First-principles data

| compound | case | functional | remark | result |
|---|---|---|---|---|
| splitting of CCHCH(O)CHC* into co-products CCHCHO* and CHC* on the (111) face of iridium | - | rev-vdW-DF2 | this method missed its lab check | activation barrier relative to the adsorbed reactant 0.87 eV |
| W on S's site beside a vacancy of S across the layer in free-standing monolayer 2H-WS$_{2}$ | - | r2SCAN+rVV10 | such values missed their lab check | (0/1-) charge transition level above the VBM 1.80 eV; (0/1-) charge transition level below the CBM 0.17 eV; (0/-1) charge transition level relative to the vacuum level -4.15 eV |
| tetragonal Nb$_{5}$Ge$_{3}$ | r2SCAN structure | LAK + Boltzmann transport with a constant mean free path | the same calculation in r2SCAN missed its lab check | 295 K Hall concentration (unsigned, from the mean Hall coefficient) 2.07 ×10²² cm⁻³; Hall mobility per nm of mean free path at 295 K 1.31 cm² V⁻¹ s⁻¹ |
| gaseous IrS | name: iridium monosulfide | ωB97M-V//ωB97X-D3(BJ) | - | lowest-energy spin multiplicity 4 |
| a free-standing (110) film of 8 cation layers cut from monoclinic (P21/c) Hf0.5Zr0.5O2 | Hf and Zr in alternate planes, with 4 H2O taken up on each face per 38 Å² cell | r2SCAN+rVV10 | not checked against measurements | surface stress along the 5.27 Å cell edge (tensile positive) 0.34 N/m; surface stress ⊥ 5.27 Å cell edge (+ tensile, − compressive) 0.20 N/m; magnitude of the surface stress f$_{xy}$ (x along the 5.27 Å cell edge) 0.51 N/m |
| interstitial O at the asymmetric 35.4° grain boundary (1 -4 1)/(-11 -4 5) (Σ27) in bcc Mo | site ranked 27 of 87 from the most stable by a learned potential, 0.79 solute atoms per nm² | r2SCAN meta-GGA | - | closest O-Mo approach 2.03 angstrom; Bader partial charge on the O solute -1.24 e; atomic volume of the O solute (Voronoi) 11.3 Å³ |
| polar Pca2₁ orthorhombic Hf$_{0.5}$Zr$_{0.5}$O$_{2}$ | (101) film at -3% biaxial strain, one quasi-random Hf16Zr16O64 cell, single domain, axis 1 the long one and 3 along the polarization as counted from fluorite | r2SCAN+rVV10 | not checked against measurements | piezoelectric tensor component e$_{33}$ -2.06 C/m2; piezoelectric tensor component e$_{31}$ -1.49 C/m2; piezoelectric tensor component e$_{32}$ -2.31 C/m2; piezoelectric tensor component e$_{15}$ -0.25 C/m2; piezoelectric tensor component e$_{24}$ 0.66 C/m2 |
| gaseous BMe2(OH) | name: hydroxydimethylborane | ωB97M-V//ωB97X-D3(BJ) | not checked against measurements | vertical ionization energy 10.83 eV; adiabatic ionisation energy 9.89 eV |
| the reaction SiBrCl2* → SiCl2* + Br* on Si-terminated Mo5Si3(110) | - | optB88-vdW//rev-vdW-DF2 | the same calculation in rev-vdW-DF2 missed its lab check | activation barrier relative to the adsorbed reactant 0.18 eV |
| AlH(CH3)2Cl* + RuCl3* → Al(CH3)2Cl* + RuHCl3* step on the (100) surface of RuAl with Al termination | - | optB88-vdW//rev-vdW-DF2 | the same calculation in rev-vdW-DF2 missed its lab check; a bond is so stretched that an adsorbate may be little more than its pieces; the barrier may be far too high, as the path may not begin at the reactant's lowest pose | reaction barrier referenced to the separately adsorbed reactants 0.86 eV |
| amorphous hydrogenated silicon carbonitride (a-SiCN:H) containing 39 at.% hydrogen (Si$_{36}$N$_{22}$C$_{28}$H$_{54}$ model) | reaction Si-H + NH3 → Si-NH2 + H2 of one molecule with one Si-H bond, at one 1.5 Å bond picked for a low transition state, with the attacked Si bonded to 2 H, 1 N and 1 C, and the leaving H to 1 Si | rev-vdW-DF2 on r2SCAN+rVV10 geometries | barely checked against measurements; the glass is a bond-switching model; probably about 0.2 eV too low, to judge by coupled cluster on molecules; the highest of 2 saddles | relative TS energy ΔE$_{TS}$ (w.r.t. the gas-phase reactant and guest-free glass) 0.77 eV; barrier height from the molecule's lowest-energy configuration adjacent to the bond 1.15 eV |
| adsorbate-free Ru(0001) | Hf atom (in C13H17HfO; bonded to O and 10 C, and to 2 Ru of the surface) of reacted Hf(MeCp)2Me(OMe) (split into C13H17HfO (on Ru) and CH3 (on Ru)), coverage 0.63 per nm² | PBEsol ΔSCF on r2SCAN+rVV10 geometries | not checked against measurements; other products may be lower; less sure for a transition metal in a compound | core-level Hf 4f7/2 binding-energy shift (relative to Hf bonded to O and 11 C in gaseous Hf(MeCp)2Me(OMe), after adding the adsorbate-free surface's work function) 0.13 eV |
| polar orthorhombic HfO$_{2}$ (space group Pca2_1) with 6.25% of the cations replaced by Al and 6.25% by Nb | stress-free, one quasi-random Hf28Al2Nb2O64 cell, single domain, axis 1 the long one and 3 along the polarization as counted from fluorite | DFT (PBEsol) | not checked against measurements | piezoelectric charge coefficient (d33) -1.9 pm/V; piezoelectric charge coefficient (d31) -5.7 pm/V; piezoelectric charge coefficient (d32) -1.7 pm/V; piezoelectric charge coefficient (d15) -5.0 pm/V; piezoelectric charge coefficient (d24) 8.8 pm/V; d33,f piezo coefficient of a clamped thin film (c-axis direction) -3.91 pm/V |
| aqueous complex formation ([Co(H$_{2}$O)$_{6}$]^2+ + C$_{6}$H$_{5}$O$_{3}$^- = [Co(C$_{6}$H$_{5}$O$_{3}$)(H$_{2}$O)$_{4}$]^+ + 2 H$_{2}$O) | ligand, in any protonation state: maltolate | PBE0-D3(BJ)/SMD//B3LYP-D4 with no outer waters | the same calculation in ωB97M-V/SMD missed its lab check; the method's mean absolute error on like measurements is 8.8 log units | decadic logarithm of the complexation constant at 25 °C 14.3 |
| amorphous HfO$_{2}$ surface bearing 6.7 OH groups per nm² | tetrakis(ethylmethylamido)hafnium adsorbed on a full inhibitor layer of aniline (bound by aniline + OH* → C6H6N* + H2O; 4.2 per nm²), 1.19 nm² cell | transition-state theory on optB88-vdW//r2SCAN+rVV10 | not checked against measurements; crowded by its periodic images; one patch of a glass that a learned potential made; with estimated vibrations | log10 k$_{des}$ (k$_{des}$ in s⁻¹) for desorption of the intact molecule at 150 °C 8.3; log10 k$_{des}$ (k$_{des}$ in s⁻¹) for desorption of the intact molecule at 250 °C 10.6; log10 k$_{des}$ (k$_{des}$ in s⁻¹) for desorption of the intact molecule at 350 °C 12.2 |
| α-cristobalite SiO$_{2}$(101) with 4.9 Q3 silanols (single Si-OH) per nm² | reaction O-H* + Mo(NtBu)2(NMe2)2 → O-Mo(NtBu)(NHtBu)(NMe2)2* (addition across a double bond), 1.63 nm² cell | transition-state theory on rev-vdW-DF2//r2SCAN+rVV10 | not checked against measurements | log10 k (s⁻¹) for barrier crossing from the adsorbed state, 100 °C 9.2; log10 k (s⁻¹) for barrier crossing from the adsorbed state, 200 °C 10.0; log10 k (s⁻¹) for barrier crossing from the adsorbed state, 300 °C 10.4; log10 k (s⁻¹) for barrier crossing from the adsorbed state, 400 °C 10.8 |
| hydroxylated alpha-Al$_{2}$O$_{3}$ (0001) carrying 15.3 × 10¹⁴ bridging OH/cm² | band of the O-H stretch of weakly hydrogen-bonded OH bonded to two Al (one mode per cell) at the reacting site after the step O-H* + O-HfCl3* → (O)2HfCl2* + HCl (earlier: HfCl4 binds at O-H and loses Cl as HCl), 1.4 nm² cell | DFT (PBEsol) | such values missed their lab check in r2SCAN+rVV10; the product may have lower forms | harmonic frequency ω 3396 cm⁻¹ |
| gaseous Si2H4 | name: disilene | PBE0-D3(BJ)//ωB97X-D3(BJ) | not checked against measurements | vertical detachment energy of the anion 1.74 eV |
| gas-phase dissociative electron attachment e⁻ + GaCpCl2 → GaCpCl⁻ (rearranged) + Cl | - | B2GP-PLYP-D3(BJ)//ωB97X-D3(BJ) | not checked against measurements | 0 K thermochemical limit for the reaction 1.27 eV |
| gaseous (3-dimethylaminopropyl)dimethylindium (InMe2(dmp)) | C atom (bonded to 2 H, C and In), isolated molecule | r2SCAN ΔSCF on r2SCAN+rVV10 geometries | its lab check passed, but lacked some of these elements | C 1s core-electron binding energy (CEBE) relative to vacuum after calibration to a single measured line 288.79 eV; C 1s BE shift from C with 4 bonded H neighbors in CH$_{4}$ vapor -2.05 eV; initial-state C 1s chemical shift referenced to C bonded to 4 H atoms in the free CH$_{4}$ molecule -0.41 eV; screening contribution to the C 1s binding energy shift with respect to C bound to 4 H atoms in gaseous CH$_{4}$ -1.64 eV |
| Cl-loss channel forming YCl⁻ in DEA to gaseous YCl$_{2}$ | - | B2GP-PLYP-D3(BJ)//ωB97X-D3(BJ) | not checked against measurements | 0 K thermochemical limit for the reaction 4.47 eV |
| clean tungsten (110) surface | dicarbonyl(methylcyclopentadienyl)(nitrosyl)molybdenum adsorbed, 1.13 nm² cell | optB88-vdW//r2SCAN+rVV10 | not checked against measurements; the adsorbed molecule has a nearly broken bond | E$_{ads}$ of the molecule (negative = bound) -6.00 eV |
| niobium–bismuth neutral-atom pair in isolation | lowest electronic state found, the interaction energy over the bare nuclei's repulsion | scalar-relativistic r2SCAN | not checked against measurements; lacks spin-orbit coupling, which matters here | screening function χ at an internuclear separation of 1.8 Å 0.000402; screening function χ at an internuclear separation of 2 Å 0.000136; screening function χ at an internuclear separation of 2.2 Å -1.81e-05; screening function χ at an internuclear separation of 2.4 Å -8.8e-05 |
| CH$_{2}$NC adsorbed on the Cu(111) surface | - | rev-vdW-DF2 | this method missed its lab check | formation energy referenced to gas-phase CH$_{4}$, NH$_{3}$ and H$_{2}$ 4.19 eV |